* aqueous cleavage of the Al-O bond of Al(OH)2(H2O)-OSi(OH)3 (a cluster model of a silicate of Al) by acetic acid, 3 extra explicit H2O, [etchant] = 1 M, incoming ligand coordinates to the metal first: ωB97M-V/C-PCM//B3LYP-D4 (remark: this method missed its lab check; the metal has fewer neighbors than in many solids, so may react far more easily than its film; the metal may hold too few waters; ωB97M-V's barriers on metals are below measured ones; forms with a further bridge, which can be much lower, were left out) Gibbs free energy barrier at 25 °C (largest rise from the reactants or any preceding minimum, including off-path minima) 45.6 kJ mol⁻¹, log10 of the Eyring rate constant per bond (s⁻¹) at 25 °C and 1 M etchant 4.8
* diamond cubic Si, complex of a substitutional Ge atom and C at an interstitial site (Ge_Si–C_i), charge 0, Cs symmetry, local vibrational mode: the 2nd highest of 2, mainly a stretch of Si-C: PBEsol at r2SCAN's lattice vibrational wavenumber in the harmonic approximation using a cell with 64 sites and a single k point 894 1/cm
* additional copper atom in the amorphous In2O3 matrix, q = +1, average of the lowest-energy sites of the cells: r2SCAN meta-GGA (remark: a learned potential made the glass; charge or spin leaves the guest in some cells) Bader charge on the Cu atom 0.98 e, net spin moment 0 μ_B
* bare Ru(0001), reaction Hf(OtBu)4 → C16H35HfO4* + H* (by C-H scission; Hf(OtBu)4 = tetrakis(tert-butoxo)hafnium) at a full inhibitor layer of acetic acid (bound by AcOH → C2H3O2* + ½ H2; 7.6 per nm²), 1.57 nm² cell, gas at 10 Pa: transition-state theory on r2SCAN+rVV10 (remark: not checked against measurements; from a constrained structure, not a true saddle; the final products' energy is unknown; the inhibitors move aside, over an unknown barrier; with estimated vibrations) log10 of the site-normalized net reaction rate in s⁻¹ at 150 °C, with competing channels neglected -49.3, log10 of the site-normalized net reaction rate in s⁻¹ at 250 °C, with competing channels neglected -41.0, log10 of the site-normalized net reaction rate in s⁻¹ at 350 °C, with competing channels neglected -35.3
* step Al(acac)I2_ad → Al(acac)I_ad + I_ad on the Al/Rh-terminated RhAl(110) slab, acac: acetylacetonate: harmonic transition-state theory on RPBE//rev-vdW-DF2 (remark: the barrier may be too low, as DFT didn't follow the whole path) log10 of the reactive sticking probability at 300 °C 0.0
* the gas-phase dissociative electron attachment e⁻ + HfCl3(NCO) → HfCl2(NCO)⁻ + Cl: ωB97M-V//ωB97X-D3(BJ) (remark: not checked against measurements) reaction threshold energy from thermochemistry at 0 K 3.91 eV
* MeOH adsorbed on amorphous Si3N4 with 4.3 NH2 and 4.3 NH per nm², molecularly adsorbed at 0.86 per nm²: r2SCAN+rVV10 (remark: one small patch, and a learned potential made the glass; the surface is metastable, as it has a lower form) net Bader charge of the adsorbate -0.05 e, vacuum-level change caused by the adsorbate 0.11 eV
* cubic In2O3, Be incorporated on the In sublattice (Be_In), substitutional on Wyckoff letter d (multiplicity 24), surrounded by 6 oxygen atoms averaging 2.19 Å away: G₀W₀@r2SCAN + r2SCAN relaxation energies (remark: the host's gap may be too narrow; the carriers probably lie mostly on the host's atoms; not converged with the cell's size; not checked against measurements) (2+/+) charge transition level above the VBM 0.51 eV
* rearranged form of fluorinated β-Ga2O3(010), with terminal F and bridging F, recoil ejection of F from the surface, outward normal impulse on an outermost fluorine atom bound to 1 surface gallium atom, recoil energy 5.731 eV, one trajectory in a 1.37 nm² simulation cell at 0 K: r2SCAN molecular dynamics restoring force on F at 7.49 fs 4.27 eV/Å, restoring force on F at 17.21 fs 3.07 eV/Å, restoring force on F at 31 fs 1.29 eV/Å, restoring force on F at 48.72 fs 0.54 eV/Å, restoring force on F at 69.72 fs 0.25 eV/Å
* Al-terminated RuAl(100) slab with one Cu atom substituted for Al in its uppermost atomic plane: BEEF-vdW on rescaled rev-vdW-DF2 geometries (remark: the same calculation in rev-vdW-DF2 missed its lab check on pure metals) substitution energy of Cu for Al relative to bulk Cu and bulk Al 1.25 eV, energy change on moving the impurity to this site from an equivalent site 5.8 Å below the surface -1.11 eV
* adsorbed atomic W on the W(310) surface (bcc phase), ideal bulk-truncated surface: DFT (PBEsol) (remark: not checked against measurements) formation energy relative to the bulk 0.33 eV
* amorphous indium gallium zinc oxide with an atomic ratio of In:Ga:Zn = 5:1:6, H atom (neighbours Ga at 1.78 Å (which has 4 O); nearest O at 1.94 and 2.50 Å) at interstitial H (charge 0; as H on metal; nearest metals Ga at 1.8 Å, Zn at 2.6 Å, Zn at 2.7 Å, Ga at 2.7 Å and In at 3.1 Å): HSE06 on r2SCAN geometries (remark: a learned potential made the glass; this form is never the stable one in HSE06) s contribution to the local spin moment in the PAW sphere 0.233 electrons
* bare Cu(111), reaction HfCp(OMe)3 → Hf(OMe)3* + C5H5* (HfCp(OMe)3 = (cyclopentadienyl)trimethoxohafnium), 0.88 nm² cell: r2SCAN+rVV10 (remark: not checked against measurements) energy of the adsorbed products relative to the separated reactants -1.65 eV
* tetragonal HfO2 (P42/nmc) whose cation sites are 6.25% Y and 3.12% Si and whose O sites are 1.56% vacant for charge compensation, stress-free, Hf29Y2SiO63 SQS supercell, one configuration: HSE06 hybrid DFT (remark: the same calculation in r2SCAN+rVV10 missed its lab check; the tetragonal cell is distorted, and is tetragonal only on average) mean static dielectric constant at fixed strain 29.2, smallest principal static relative permittivity, strain-clamped 21.0, second-largest principal static permittivity at constant strain 30.8, largest principal low-frequency dielectric constant, clamped (fixed strain) 35.8
* gaseous Mo(NtBu)(NH2), name: amido(tert-butylimido)molybdenum: ωB97X-D3(BJ) stockholder (Hirshfeld) charge on Mo 0.47 e, sum of Hirshfeld atomic charges over the N-t-Bu ligand -0.25 e, q_Hirshfeld(NH2 ligand) -0.22 e, spin population (Hirshfeld) of the molybdenum atom 2.98, Hirshfeld spin population (N_α − N_β) of the tBuN moiety -0.04, spin population of the amido fragment from Hirshfeld analysis 0.07
* Ag adatom on freestanding pristine h-BN monolayer, biaxially stretched by 2%: HSE06+rVV10 on r2SCAN+rVV10 geometries (remark: the same calculation in r2SCAN+rVV10 missed its lab check) binding energy at the most stable site, relative to the free atom (positive = bound) 0.19 eV, energy of the transition state for crossing the sheet, with the free atom as zero 8.77 eV
* reaction TiCpCl3(g) + 4 Al(CH3)3(g) → Al3Ti(s) + AlCl3(g) + 17/5 CpH(g) + 103/10 H2(g): ωB97M(2) with measured sublimation enthalpies and rev-vdW-DF2's formation energy of the solid (remark: the same calculation in ωB97M-V missed its lab check) ΔH_r at 298 K 6.10 eV
* glassy InGaZnO4, O atom (bonded to 1 In and 2 Ga; 3.43 Å from the defect) at an O vacancy holding one H (charge +1; as H on metal; the missing O was bonded to 1 In and 2 Ga; nearest metals Ga at 1.9 Å, Ga at 2.1 Å, In at 2.3 Å, Zn at 2.8 Å and Zn at 3.1 Å): HSE06 on r2SCAN geometries (remark: such values missed their lab check; a learned potential made the glass; includes a lasting rearrangement of the glass) ¹⁷O quadrupole coupling C_Q (eQV_zz/h) 5.60 MHz
* Rh(111) whose terrace holds 6.0 Cl atoms per nm², etch step *RhCl2 + *Cl → RhCl3(g) (the Rh is an adatom, and takes Cl from the terrace), periodic surface cell, 0.99 nm² in area: r2SCAN+rVV10 (remark: its electronic state is in doubt; r2SCAN+rVV10's magnetism here may be an artefact) Bader charge of the reacting Cl at the TS -0.43 e
* ionizing electron–Bi(NH2)3 collision in the gas phase that yields the Bi(NH2)2 cation, a neutral NH2 fragment and 2 free electrons: B2GP-PLYP-D3(BJ)//ωB97X-D3(BJ) (remark: not checked against measurements) reaction threshold energy from thermochemistry at 0 K 8.98 eV
* aqueous cleavage of the Si-N bond of Si(OH)3-NHSiH3 (a cluster model of silicon nitride) by NH2OH (by its O), extra explicit waters: 3, etchant: 1 M, mechanism: associative: ωB97M-V/C-PCM//B3LYP-D4 (remark: this method missed its lab check; the change with temperature is unreliable; ωB97M-V's Si-N barriers are far below those from measured etch rates) log10 of the Eyring rate constant per bond (s⁻¹) at 80 °C and 1 M etchant -2.1
* amorphous SnO2: HSE06 hybrid DFT (remark: a learned potential made the glass; not checked against measurements) VBM projected onto Sn, as a share of the total 3 %, VBM projected onto O, as a share of the total 97 %
* Al3Sc (Pm-3m), randomly placed interstitial C atoms, 12.0 per 100 lattice sites, atoms at rest, averaged over directions: r2SCAN + Kubo-Greenwood on PBEsol geometries (remark: not checked against measurements) electrical resistivity in the T → 0 limit 108 uOhm cm, specific residual resistivity of the defects ρ_0/c 9.0 μΩ cm per % of sites
* α-BeO, P incorporated on the O sublattice (P_O): r2SCAN with HSE06 band edges (remark: a further charge may be stable; this method missed its lab check) highest thermodynamically stable charge state 5 e, lower end of the stable charge-state range -1 e